Computed values

PBEsol+D3 run on Sr3Li4Si2N6 (C2/m), neutral Li self-interstitial (Li_i), 45-atom cell finished: computed largest gap near E_F = 1.911 eV, computed HOMO-LUMO gap = 0.000 eV